crystal; symmetry; system; functional; remark; surface energy σ [J/m^2]
Ta2NbC3; I4/mmm; (001) surface, 20.0 Å film; PBE; doubtful: it includes the strain energy of another functional's geometry; 1.50
(010)-oriented Al2GaP2As surface; Imm2; t_film = 5.9 Å; PET-OMAD-S (machine-learned potential); -; 1.05